First-principles data

[GAM] CoNi3Ge2Si2 [Amm2], neutral silicon vacancy (V_{Si}) (10-fold site), cell size N_atoms = 32: electronic DOS in a window of about ±0.4 eV centered on the Fermi energy = 0.465 states/eV per atom
[PBEsol] Fr2AgF6 (francium silver fluoride) [Fm-3m], neutral silver vacancy (V_{Ag}), cell size N_atoms = 36 (remark: doubtful: the average over energy may be far from the value at the Fermi level itself, and can even change the other way): electronic DOS in a window of about ±0.4 eV centered on the Fermi energy = 1.518 states/eV per atom